DFT (r2SCAN) predicts that glassy S14Sb36Se50 (remark: a learned potential made the glass) has a low-frequency dielectric constant of 22.9.
r2SCAN with HSE06's shift predicts that glassy Si0.71Ca0.21Al0.08O1.75 (remark: a learned potential made the glass) has a calculated Tauc-plot optical bandgap of 6.70 eV and a RI at 633 nm of 1.545.
r2SCAN+rVV10 gives glassy S75Sb9Se16 (remark: a learned potential made the glass) a density of 2.849 g/cm³, an elastic modulus of 13.5 GPa, a mean bond length of 2.222 angstrom and an energy of formation ΔEf of 0.0483 eV per atom.
DFT (r2SCAN) predicts that amorphous Hf38La36Zr26 oxide (remark: a learned potential made the glass) has a low-frequency dielectric constant of 21.3.